Simulation summary

1. a-InGaZnO₄ cooled at a rate of 270 × 10¹² K/s, In atom (bonded to 5 O; 3.36 Å from the defect) at an O vacancy holding one H (charge -1; as H on metal; the missing O was bonded to 2 In and 2 Zn; nearest metals Zn at 1.8 Å, In at 2.1 Å, Zn at 2.1 Å, In at 2.4 Å and Ga at 3.3 Å): r²SCAN (remark: not checked against measurements; a learned potential made the glass; it may ionize in a larger cell; metals trap two of the electrons, and in HSE06 such forms are almost never as stable as charge +1; without the cell's charged background, about 0.2 eV higher per unit of positive charge; with the core hole its sign may differ) initial-state chemical shift of the In 1s binding energy from its mean in the defect-free film -0.04 eV, ΔE_B(In 1s, initial state) with respect to the same site in the defect-free cell -0.05 eV
2. individual Ni atom on the (110) surface of Mo: transition-state theory on RPBE with r2SCAN+rVV10's prefactor (remark: the same calculation in r2SCAN+rVV10 missed its lab check on barriers) jump rate per path along the easiest diffusion direction at 25 °C 530000 s⁻¹, jump rate per path along the easiest diffusion direction at 100 °C 1e+07 s⁻¹, jump rate per path along the easiest diffusion direction at 250 °C 3.1e+08 s⁻¹, jump rate per path along the easiest diffusion direction at 400 °C 2e+09 s⁻¹
3. Si(001)-(2×1) surface terminated with hydrogen except at the reaction site, band of the bend of SiH bonded to three Si (4 modes per cell) at the reacting site after the step Cl* + H* → HCl(g) (with one atom from each of two neighbouring top atoms that aren't dimerised (SiH-Cl and SiH-H); each site atom also has an outer H), computational cell 2.4 nm² in area: r2SCAN+rVV10 (remark: not checked against measurements; this method's intensities are noisy on Si and Ge, and weak ones by twofold or more; the product may have lower forms) infrared intensity I_⊥ (per cell, field perpendicular to the surface plane) 0.7 km/mol
4. antipolar Pbca phase of Hf₀.₅Zr₀.₅O₂ with 6.25% Ge substitution on the cation sublattice, Hf₁₅Zr₁₅Ge₂O₆₄ SQS supercell, one configuration, matched to the polar phase's (001) plane at -2% biaxial strain, own lowest-energy orientation: r²SCAN (remark: not checked against measurements) shortest pseudocubic lattice parameter 4.928 Å, b_pc (a_pc ≤ b_pc ≤ c_pc) 5.107 Å, max(a_pc, b_pc, c_pc) 5.196 Å
5. OH-terminated α-quartz SiO₂(0001) (9.7 geminal silanols/nm²), etch step (*O)SiF3 + HCl(g) → *OH + SiClF3(g) (HCl breaking the last Si-O back bond; once the site has reacted with 1 HF), periodic surface cell, 1.44 nm² in area: transition-state theory on ωB97M-V//r2SCAN+rVV10 (remark: r2SCAN+rVV10 missed its lab check on barriers) log10 of the gas-surface reaction rate per open site in s⁻¹ at 1 Torr and 25 °C, gas phase as the initial state -22.8, log10 of the gas-surface reaction rate per open site in s⁻¹ at 1 Torr and 250 °C, gas phase as the initial state -12.1, log10 of the gas-surface reaction rate per open site in s⁻¹ at 1 Torr and 600 °C, gas phase as the initial state -6.4, log10 k (k in s⁻¹) at 25 °C, starting from the adsorbed state -15.4, log10 k (k in s⁻¹) at 250 °C, starting from the adsorbed state -3.6
6. CH₂CHCH/Ru(0001): rev-vdW-DF2 (remark: this method missed its lab check) ΔE_form (ref. CH₄(g) and H₂(g)) 1.91 eV
7. monoclinic hafnium oxide in P2₁/c, no. 14, point defect Ag_Hf, N↑ − N↓ equivalent to 0 μB at q = -1 and 1 μB at q = -2: HISS + one-dimensional multiphonon theory with HSE06 coupling (remark: the host also self-traps holes; other routes probably dominate; such values missed their lab check badly, and real capture can be far faster) direct multiphonon hole capture cross-section at room temperature, charge state -2 6.5e-17 cm²
8. pristine monoclinic ZrO₂(1̄11), Cl atom (in Cl2Hf; bonded to Hf) of the adsorbed product of the step HfCl3* → HfCl2* + Cl* (earlier: HfCl4 dissociates at its bond to Cl), coverage 0.75 × 10¹⁴ cm⁻²: r2SCAN on r2SCAN+rVV10 geometries (remark: the product may have lower forms) ground-state Bader charge of Cl -0.62 e, Cl Bader charge (core-hole state, incl. hole charge) 0.12 e, Bader electrons gained by the adsorbate upon core-hole creation (overestimates the charge transfer) 0.29